Crystal & Symmetry & Method & Hole eff. mass (ab plane) [mₑ] & c-axis hole effective mass [mₑ] \\
\hline
tetragonal AgZn$_2$GaO$_4$ & I-42m & r2SCAN & 2.8 & 10 \\